Calculated properties

hydroxyl-terminated hexagonal La₂O₃(0001) with a surface OH density of 10.0 nm⁻², reaction O-H* + InMe3 → O-InMe2* + CH4 (first ligand exchange), 1.20 nm² cell by r2SCAN+rVV10 → H-C distance at the transition state (a bond that the reaction forms) 1.75 Å, In-O distance at the transition state (a bond that the reaction forms) 2.20 Å, O-H distance at the transition state (a bond that the reaction breaks) 1.04 Å, In-C distance at the transition state (a bond that the reaction breaks) 2.75 Å, lower bound on the transition state's imaginary frequency 123 cm-1
α-cristobalite SiO₂(101) surface with 4.9 single silanol groups/nm², reaction O-H* + BEt3 → O-BEt2* + C2H6 (first ligand exchange), 1.63 nm² cell by r2SCAN+rVV10 → H-C distance at the transition state (a bond that the reaction forms) 1.42 Å, B-O distance at the transition state (a bond that the reaction forms) 1.73 Å, O-H distance at the transition state (a bond that the reaction breaks) 1.21 Å, B-C distance at the transition state (a bond that the reaction breaks) 1.76 Å, lower bound on the transition state's imaginary frequency 1201 cm-1
amorphous Ta2O5 with 4.7 OH per nm², reaction O-H* + O-AlMe2* → (O)2AlMe* + CH4 (later ligand exchange; following O-H* + AlMe3 → O-AlMe2* + CH4; the grafted Al is bonded to one O and one OH of the surface), 1.27 nm² cell by r2SCAN+rVV10 (remark: one patch of a glass that a learned potential made) → H-C distance at the transition state (a bond that the reaction forms) 1.48 Å, O-H distance at the transition state (a bond that the reaction breaks) 1.21 Å, Al-C distance at the transition state (a bond that the reaction breaks) 2.11 Å, lower bound on the transition state's imaginary frequency 1220 cm-1
TiN(111), with a full layer of NH in the places of the next N, reaction N-H* + GaMe3 → N-GaMe2* + CH4 (first ligand exchange), 0.93 nm² cell by r2SCAN+rVV10 → H-C distance at the transition state (a bond that the reaction forms) 1.34 Å, Ga-N distance at the transition state (a bond that the reaction forms) 1.99 Å, N-H distance at the transition state (a bond that the reaction breaks) 1.37 Å, Ga-C distance at the transition state (a bond that the reaction breaks) 2.28 Å, lower bound on the transition state's imaginary frequency 1168 cm-1